Simulation summary

[r2SCAN+rVV10] unsupported 8-cation-layer Hf0.5Zr0.5O2 (210) slab cleaved from the antipolar Pbca phase, Miller indices referred to a 10.0 × 5.2 × 5.1 Å cell, alternating Hf and Zr planes, 6 H2O adsorbed per 73 Å² cell on each surface (remark: not checked against measurements; sensitive to the arrangement of H): mean bond length of OH bound to 3 cations (at the face with the higher vacuum level) = 2.27 Å, mean Bader charge of OH bound to 3 cations (at the face with the higher vacuum level) = -0.69 e, mean bond length of H2O bound to 1 cation (at the face with the higher vacuum level) = 2.23 Å, mean Bader charge of H2O bound to 1 cation (at the face with the higher vacuum level) = -0.01 e